Compound, Symmetry, System, Method, Result
rhombohedral V2CSe2, "R-3m, rhombohedral", in the unit cell of Nb2CSe2, PBEsol+DMFT, largest long-lived d-shell local moment in the paramagnetic state 0.161 μB; highest instantaneous on-site magnetic moment of the d electrons 1.796 μB; quasiparticle mass enhancement factor m*/m_b 1.230
rock-salt tantalum carbide, -, "(110) biaxial strain, ε_∥ = -1.5%, ε_⊥ = 0", r2SCAN, nearest-neighbor distance averaged over all atoms 2.198 Å; min. Ta–1NN distance 2.198 Å; longest Ta–X distance (X = first-shell neighbor) 2.215 Å
monoclinic Zr4Pt4PbGeSn2, "Cm, monoclinic", -, r2SCAN, direction-averaged optical dielectric constant 16.38; directionally averaged long-wavelength refractive index 4.047
tetragonal Cu5ZrP, "P4/mmm, tetragonal", -, PBEsol, volume 14.0 Å3/atom